Mg₄Ca₂Te₅S (No. 12); r2SCAN meta-GGA (remark: doubtful); average electron effective mass: 0.36 m_0
RbK₃F₄ (No. 65); r²SCAN+D4; average electron effective mass: 0.52 m_0
ZnCu₂Cl₄ (No. 111); OFR2; average electron effective mass: 0.34 m_0
Cs4Cd2Se3S (Cm); r2SCAN meta-GGA; average electron effective mass: 0.29 m_0
HgCaI₂ (No. 166); TASK; average electron effective mass: 1.03 m_0
AlGa₃N₂P₂ (No. 8); SCAN; average electron effective mass: 0.16 m_0
La₂BaS₄ (No. 227); DFT (PBEsol); average electron effective mass: 0.64 m_0
GaBNP (No. 156), -3.6% biaxial strain in the (0001) plane, other dimensions held; optB88-vdW; average electron effective mass: 0.26 m_0
Zn3AsBrCl2 (Pm); DFT-LDA; average electron effective mass: 0.19 m_0
BiLi₄K₂Sb (No. 25); HISS; average electron effective mass: 0.22 m_0
MgCd₂S₂Te (No. 44); DFT (PBEsol); average electron effective mass: 0.14 m_0
Ba₄O₃F₂ (No. 12); PBEsol+D3; average electron effective mass: 0.66 m_0